Calculated properties

When ordered W0.5Mo0.5 in Cmmm, #65 is calculated with LDA, the heat of formation is -0.01 eV atom⁻¹.
When WRuO5 in I4mm, #107 (at p = 6 GPa) is calculated with PBE, the magnetic moment is 0.12 μB per atom.